DFT results

[Boltzmann equation in PET-MAD, on a structure that the potential relaxed and DFT didn't] NiPd4O5 (P4_2/m), temperature: 300: share of the lattice thermal conductivity that is tunnelling between modes at 300 K by the Boltzmann equation in a learned potential = 0.50 %, share of the heat-carrying phonons' scattering that is by four-phonon collisions at 300 K by the Boltzmann equation in a learned potential = 5.9 %, free path beyond which half of the heat is carried at 300 K by the Boltzmann equation in a learned potential = 164.1 nm, lattice thermal conductivity along a at 300 K by the Boltzmann equation in a learned potential = 55.97 W/(m K), lattice thermal conductivity along b at 300 K by the Boltzmann equation in a learned potential = 55.97 W/(m K), lattice thermal conductivity along c at 300 K by the Boltzmann equation in a learned potential = 62.75 W/(m K)
[Boltzmann equation in PET-MAD, on a structure that the potential relaxed and DFT didn't] SnRuSe (Pmn2_1), temperature: 300: share of the lattice thermal conductivity that is tunnelling between modes at 300 K by the Boltzmann equation in a learned potential = 0.72 %, share of the heat-carrying phonons' scattering that is by four-phonon collisions at 300 K by the Boltzmann equation in a learned potential = 6.1 %, free path beyond which half of the heat is carried at 300 K by the Boltzmann equation in a learned potential = 46.9 nm, lattice thermal conductivity along a at 300 K by the Boltzmann equation in a learned potential = 11.86 W/(m K), lattice thermal conductivity along b at 300 K by the Boltzmann equation in a learned potential = 12.10 W/(m K), lattice thermal conductivity along c at 300 K by the Boltzmann equation in a learned potential = 11.00 W/(m K)
[Boltzmann equation in PET-MAD, on a structure that the potential relaxed and DFT didn't] CdBe4Te5 (R3m), temperature: 300: share of the lattice thermal conductivity that is tunnelling between modes at 300 K by the Boltzmann equation in a learned potential = 0.78 %, share of the heat-carrying phonons' scattering that is by four-phonon collisions at 300 K by the Boltzmann equation in a learned potential = 9.6 %, free path beyond which half of the heat is carried at 300 K by the Boltzmann equation in a learned potential = 65.5 nm, lattice thermal conductivity along a at 300 K by the Boltzmann equation in a learned potential = 16.42 W/(m K), lattice thermal conductivity along b at 300 K by the Boltzmann equation in a learned potential = 16.42 W/(m K), lattice thermal conductivity along c at 300 K by the Boltzmann equation in a learned potential = 5.78 W/(m K)
[Boltzmann equation in PET-MAD, on a structure that the potential relaxed and DFT didn't] CuHg2GaSe4 (I-42m), temperature: 300: share of the lattice thermal conductivity that is tunnelling between modes at 300 K by the Boltzmann equation in a learned potential = 13.47 %, share of the heat-carrying phonons' scattering that is by four-phonon collisions at 300 K by the Boltzmann equation in a learned potential = 32.5 %, free path beyond which half of the heat is carried at 300 K by the Boltzmann equation in a learned potential = 6.2 nm, lattice thermal conductivity along a at 300 K by the Boltzmann equation in a learned potential = 1.00 W/(m K), lattice thermal conductivity along b at 300 K by the Boltzmann equation in a learned potential = 1.00 W/(m K), lattice thermal conductivity along c at 300 K by the Boltzmann equation in a learned potential = 0.66 W/(m K)
[Boltzmann equation in PET-MAD, on a structure that the potential relaxed and DFT didn't] Cu2AgP6 (P2_1/c), temperature: 300: share of the lattice thermal conductivity that is tunnelling between modes at 300 K by the Boltzmann equation in a learned potential = 35.00 %, share of the heat-carrying phonons' scattering that is by four-phonon collisions at 300 K by the Boltzmann equation in a learned potential = 19.0 %, free path beyond which half of the heat is carried at 300 K by the Boltzmann equation in a learned potential = 3.8 nm, lattice thermal conductivity along a at 300 K by the Boltzmann equation in a learned potential = 0.75 W/(m K), lattice thermal conductivity along b at 300 K by the Boltzmann equation in a learned potential = 0.71 W/(m K), lattice thermal conductivity along c at 300 K by the Boltzmann equation in a learned potential = 0.81 W/(m K)
[Boltzmann equation in PET-MAD, on a structure that the potential relaxed and DFT didn't] LiGa3SnP4 (P3m1), temperature: 300: share of the lattice thermal conductivity that is tunnelling between modes at 300 K by the Boltzmann equation in a learned potential = 1.19 %, share of the heat-carrying phonons' scattering that is by four-phonon collisions at 300 K by the Boltzmann equation in a learned potential = 8.5 %, free path beyond which half of the heat is carried at 300 K by the Boltzmann equation in a learned potential = 83.0 nm, lattice thermal conductivity along a at 300 K by the Boltzmann equation in a learned potential = 17.97 W/(m K), lattice thermal conductivity along b at 300 K by the Boltzmann equation in a learned potential = 17.97 W/(m K), lattice thermal conductivity along c at 300 K by the Boltzmann equation in a learned potential = 2.96 W/(m K)
[Boltzmann equation in PET-MAD, on a structure that the potential relaxed and DFT didn't] MgV2O6 (magnesium metavanadate) (C2/m), temperature: 300: share of the lattice thermal conductivity that is tunnelling between modes at 300 K by the Boltzmann equation in a learned potential = 12.45 %, share of the heat-carrying phonons' scattering that is by four-phonon collisions at 300 K by the Boltzmann equation in a learned potential = 9.1 %, free path beyond which half of the heat is carried at 300 K by the Boltzmann equation in a learned potential = 4.8 nm, lattice thermal conductivity along a at 300 K by the Boltzmann equation in a learned potential = 4.05 W/(m K), lattice thermal conductivity along b at 300 K by the Boltzmann equation in a learned potential = 6.19 W/(m K), lattice thermal conductivity along c at 300 K by the Boltzmann equation in a learned potential = 3.85 W/(m K)
[Boltzmann equation in PET-MAD, on a structure that the potential relaxed and DFT didn't] CdZnSe2 (P-4m2), temperature: 300, grain: 50: share of the lattice thermal conductivity that is tunnelling between modes at 300 K by the Boltzmann equation in a learned potential = 0.91 %, share of the heat-carrying phonons' scattering that is by four-phonon collisions at 300 K by the Boltzmann equation in a learned potential = 16.8 %, free path beyond which half of the heat is carried at 300 K by the Boltzmann equation in a learned potential = 108.9 nm, lattice thermal conductivity along a at 300 K by the Boltzmann equation in a learned potential = 8.02 W/(m K), lattice thermal conductivity along b at 300 K by the Boltzmann equation in a learned potential = 8.02 W/(m K), lattice thermal conductivity along c at 300 K by the Boltzmann equation in a learned potential = 6.96 W/(m K)
[Boltzmann equation in PET-MAD, on a structure that the potential relaxed and DFT didn't] ScAl3N4 (R3m), temperature: 300, grain: 20: share of the lattice thermal conductivity that is tunnelling between modes at 300 K by the Boltzmann equation in a learned potential = 0.00 %, share of the heat-carrying phonons' scattering that is by four-phonon collisions at 300 K by the Boltzmann equation in a learned potential = 3.0 %, free path beyond which half of the heat is carried at 300 K by the Boltzmann equation in a learned potential = 62.1 nm, lattice thermal conductivity along a at 300 K by the Boltzmann equation in a learned potential = 83.55 W/(m K), lattice thermal conductivity along b at 300 K by the Boltzmann equation in a learned potential = 83.55 W/(m K), lattice thermal conductivity along c at 300 K by the Boltzmann equation in a learned potential = 38.77 W/(m K)
[Boltzmann equation in PET-MAD, on a structure that the potential relaxed and DFT didn't] AuRhS2 (R-3m), temperature: 300: share of the lattice thermal conductivity that is tunnelling between modes at 300 K by the Boltzmann equation in a learned potential = 0.00 %, share of the heat-carrying phonons' scattering that is by four-phonon collisions at 300 K by the Boltzmann equation in a learned potential = 17.0 %, free path beyond which half of the heat is carried at 300 K by the Boltzmann equation in a learned potential = 97.2 nm, lattice thermal conductivity along a at 300 K by the Boltzmann equation in a learned potential = 25.08 W/(m K), lattice thermal conductivity along b at 300 K by the Boltzmann equation in a learned potential = 25.08 W/(m K), lattice thermal conductivity along c at 300 K by the Boltzmann equation in a learned potential = 36.46 W/(m K)
[Boltzmann equation in PET-OMat, on a structure that the potential relaxed and DFT didn't] MgSnVO3F3 (Pmn21), temperature: 300: share of the lattice thermal conductivity that is tunnelling between modes at 300 K by the Boltzmann equation in a learned potential = 6.45 %, share of the heat-carrying phonons' scattering that is by four-phonon collisions at 300 K by the Boltzmann equation in a learned potential = 6.1 %, free path beyond which half of the heat is carried at 300 K by the Boltzmann equation in a learned potential = 21.2 nm, lattice thermal conductivity along a at 300 K by the Boltzmann equation in a learned potential = 13.34 W/(m K), lattice thermal conductivity along b at 300 K by the Boltzmann equation in a learned potential = 4.49 W/(m K), lattice thermal conductivity along c at 300 K by the Boltzmann equation in a learned potential = 7.71 W/(m K)
[Boltzmann equation in PET-OMat, on a structure that the potential relaxed and DFT didn't] CuWO4 (copper tungstate) (P-1), temperature: 300: share of the lattice thermal conductivity that is tunnelling between modes at 300 K by the Boltzmann equation in a learned potential = 3.20 %, share of the heat-carrying phonons' scattering that is by four-phonon collisions at 300 K by the Boltzmann equation in a learned potential = 7.8 %, free path beyond which half of the heat is carried at 300 K by the Boltzmann equation in a learned potential = 36.9 nm, lattice thermal conductivity along a at 300 K by the Boltzmann equation in a learned potential = 5.46 W/(m K), lattice thermal conductivity along b at 300 K by the Boltzmann equation in a learned potential = 4.28 W/(m K), lattice thermal conductivity along c at 300 K by the Boltzmann equation in a learned potential = 9.00 W/(m K)
[Boltzmann equation in PET-OMat, on a structure that the potential relaxed and DFT didn't] BaFePtRhO6 (P312), temperature: 300: share of the lattice thermal conductivity that is tunnelling between modes at 300 K by the Boltzmann equation in a learned potential = 6.20 %, share of the heat-carrying phonons' scattering that is by four-phonon collisions at 300 K by the Boltzmann equation in a learned potential = 5.2 %, free path beyond which half of the heat is carried at 300 K by the Boltzmann equation in a learned potential = 8.2 nm, lattice thermal conductivity along a at 300 K by the Boltzmann equation in a learned potential = 4.50 W/(m K), lattice thermal conductivity along b at 300 K by the Boltzmann equation in a learned potential = 4.50 W/(m K), lattice thermal conductivity along c at 300 K by the Boltzmann equation in a learned potential = 1.23 W/(m K)
[Boltzmann equation in PET-MAD, on a structure that the potential relaxed and DFT didn't] NaIrSe2 (R-3m), temperature: 300: share of the lattice thermal conductivity that is tunnelling between modes at 300 K by the Boltzmann equation in a learned potential = 2.11 %, share of the heat-carrying phonons' scattering that is by four-phonon collisions at 300 K by the Boltzmann equation in a learned potential = 12.8 %, free path beyond which half of the heat is carried at 300 K by the Boltzmann equation in a learned potential = 20.1 nm, lattice thermal conductivity along a at 300 K by the Boltzmann equation in a learned potential = 6.78 W/(m K), lattice thermal conductivity along b at 300 K by the Boltzmann equation in a learned potential = 6.78 W/(m K), lattice thermal conductivity along c at 300 K by the Boltzmann equation in a learned potential = 1.51 W/(m K)
[Boltzmann equation in PET-OMat, on a structure that the potential relaxed and DFT didn't] FeF2 (iron(II) fluoride) (P4_2/mnm), temperature: 300, grain: 50: share of the lattice thermal conductivity that is tunnelling between modes at 300 K by the Boltzmann equation in a learned potential = 3.13 %, share of the heat-carrying phonons' scattering that is by four-phonon collisions at 300 K by the Boltzmann equation in a learned potential = 9.1 %, free path beyond which half of the heat is carried at 300 K by the Boltzmann equation in a learned potential = 15.1 nm, lattice thermal conductivity along a at 300 K by the Boltzmann equation in a learned potential = 8.16 W/(m K), lattice thermal conductivity along b at 300 K by the Boltzmann equation in a learned potential = 8.16 W/(m K), lattice thermal conductivity along c at 300 K by the Boltzmann equation in a learned potential = 11.08 W/(m K)
[Boltzmann equation in PET-MAD, on a structure that the potential relaxed and DFT didn't] Ag3Ga3Te2O12 (Ia-3d), temperature: 300: share of the lattice thermal conductivity that is tunnelling between modes at 300 K by the Boltzmann equation in a learned potential = 22.00 %, share of the heat-carrying phonons' scattering that is by four-phonon collisions at 300 K by the Boltzmann equation in a learned potential = 5.0 %, free path beyond which half of the heat is carried at 300 K by the Boltzmann equation in a learned potential = 56.3 nm, lattice thermal conductivity along a at 300 K by the Boltzmann equation in a learned potential = 2.60 W/(m K), lattice thermal conductivity along b at 300 K by the Boltzmann equation in a learned potential = 2.60 W/(m K), lattice thermal conductivity along c at 300 K by the Boltzmann equation in a learned potential = 2.60 W/(m K)
[Boltzmann equation in PET-MAD, on a structure that the potential relaxed and DFT didn't] CaMg2BiP (P3m1), temperature: 300, grain: 50: share of the lattice thermal conductivity that is tunnelling between modes at 300 K by the Boltzmann equation in a learned potential = 2.73 %, share of the heat-carrying phonons' scattering that is by four-phonon collisions at 300 K by the Boltzmann equation in a learned potential = 8.3 %, free path beyond which half of the heat is carried at 300 K by the Boltzmann equation in a learned potential = 42.2 nm, lattice thermal conductivity along a at 300 K by the Boltzmann equation in a learned potential = 2.85 W/(m K), lattice thermal conductivity along b at 300 K by the Boltzmann equation in a learned potential = 2.85 W/(m K), lattice thermal conductivity along c at 300 K by the Boltzmann equation in a learned potential = 2.52 W/(m K)
[Boltzmann equation in PET-OMat, on a structure that the potential relaxed and DFT didn't] Ba3CaCe4As8 (R-3m), temperature: 300: share of the lattice thermal conductivity that is tunnelling between modes at 300 K by the Boltzmann equation in a learned potential = 6.76 %, share of the heat-carrying phonons' scattering that is by four-phonon collisions at 300 K by the Boltzmann equation in a learned potential = 10.6 %, free path beyond which half of the heat is carried at 300 K by the Boltzmann equation in a learned potential = 27.4 nm, lattice thermal conductivity along a at 300 K by the Boltzmann equation in a learned potential = 3.07 W/(m K), lattice thermal conductivity along b at 300 K by the Boltzmann equation in a learned potential = 3.07 W/(m K), lattice thermal conductivity along c at 300 K by the Boltzmann equation in a learned potential = 4.29 W/(m K)
[Boltzmann equation in PET-OMat, on a structure that the potential relaxed and DFT didn't] CdMnO2 (I-42d), temperature: 300, grain: 50: share of the lattice thermal conductivity that is tunnelling between modes at 300 K by the Boltzmann equation in a learned potential = 1.63 %, share of the heat-carrying phonons' scattering that is by four-phonon collisions at 300 K by the Boltzmann equation in a learned potential = 14.5 %, free path beyond which half of the heat is carried at 300 K by the Boltzmann equation in a learned potential = 81.9 nm, lattice thermal conductivity along a at 300 K by the Boltzmann equation in a learned potential = 12.27 W/(m K), lattice thermal conductivity along b at 300 K by the Boltzmann equation in a learned potential = 12.27 W/(m K), lattice thermal conductivity along c at 300 K by the Boltzmann equation in a learned potential = 11.98 W/(m K)
[Boltzmann equation in PET-MAD, on a structure that the potential relaxed and DFT didn't] MgZnNI (Pbca), temperature: 300: share of the lattice thermal conductivity that is tunnelling between modes at 300 K by the Boltzmann equation in a learned potential = 56.12 %, share of the heat-carrying phonons' scattering that is by four-phonon collisions at 300 K by the Boltzmann equation in a learned potential = 13.8 %, free path beyond which half of the heat is carried at 300 K by the Boltzmann equation in a learned potential = 1.5 nm, lattice thermal conductivity along a at 300 K by the Boltzmann equation in a learned potential = 0.82 W/(m K), lattice thermal conductivity along b at 300 K by the Boltzmann equation in a learned potential = 0.62 W/(m K), lattice thermal conductivity along c at 300 K by the Boltzmann equation in a learned potential = 0.60 W/(m K)
[Boltzmann equation in PET-MAD, on a structure that the potential relaxed and DFT didn't] CaLa2Ga4As4O2 (P-3m1), temperature: 300: share of the lattice thermal conductivity that is tunnelling between modes at 300 K by the Boltzmann equation in a learned potential = 2.84 %, share of the heat-carrying phonons' scattering that is by four-phonon collisions at 300 K by the Boltzmann equation in a learned potential = 4.6 %, free path beyond which half of the heat is carried at 300 K by the Boltzmann equation in a learned potential = 35.1 nm, lattice thermal conductivity along a at 300 K by the Boltzmann equation in a learned potential = 7.92 W/(m K), lattice thermal conductivity along b at 300 K by the Boltzmann equation in a learned potential = 7.92 W/(m K), lattice thermal conductivity along c at 300 K by the Boltzmann equation in a learned potential = 4.54 W/(m K)
[Boltzmann equation in PET-MAD, on a structure that the potential relaxed and DFT didn't] Zn2AsI (Pna2_1), temperature: 300: share of the lattice thermal conductivity that is tunnelling between modes at 300 K by the Boltzmann equation in a learned potential = 42.45 %, share of the heat-carrying phonons' scattering that is by four-phonon collisions at 300 K by the Boltzmann equation in a learned potential = 14.4 %, free path beyond which half of the heat is carried at 300 K by the Boltzmann equation in a learned potential = 9.4 nm, lattice thermal conductivity along a at 300 K by the Boltzmann equation in a learned potential = 0.63 W/(m K), lattice thermal conductivity along b at 300 K by the Boltzmann equation in a learned potential = 0.55 W/(m K), lattice thermal conductivity along c at 300 K by the Boltzmann equation in a learned potential = 0.67 W/(m K)
[Boltzmann equation in PET-MAD, on a structure that the potential relaxed and DFT didn't] Y2O2Te (I4/mmm), temperature: 300, grain: 20: share of the lattice thermal conductivity that is tunnelling between modes at 300 K by the Boltzmann equation in a learned potential = 1.16 %, share of the heat-carrying phonons' scattering that is by four-phonon collisions at 300 K by the Boltzmann equation in a learned potential = 9.7 %, free path beyond which half of the heat is carried at 300 K by the Boltzmann equation in a learned potential = 20.1 nm, lattice thermal conductivity along a at 300 K by the Boltzmann equation in a learned potential = 14.03 W/(m K), lattice thermal conductivity along b at 300 K by the Boltzmann equation in a learned potential = 14.03 W/(m K), lattice thermal conductivity along c at 300 K by the Boltzmann equation in a learned potential = 5.13 W/(m K)
[Boltzmann equation in PET-OMat, on a structure that the potential relaxed and DFT didn't] CrBO3 (chromium borate) (R-3c), temperature: 300: share of the lattice thermal conductivity that is tunnelling between modes at 300 K by the Boltzmann equation in a learned potential = 0.90 %, share of the heat-carrying phonons' scattering that is by four-phonon collisions at 300 K by the Boltzmann equation in a learned potential = 3.5 %, free path beyond which half of the heat is carried at 300 K by the Boltzmann equation in a learned potential = 81.0 nm, lattice thermal conductivity along a at 300 K by the Boltzmann equation in a learned potential = 49.57 W/(m K), lattice thermal conductivity along b at 300 K by the Boltzmann equation in a learned potential = 49.57 W/(m K), lattice thermal conductivity along c at 300 K by the Boltzmann equation in a learned potential = 48.39 W/(m K)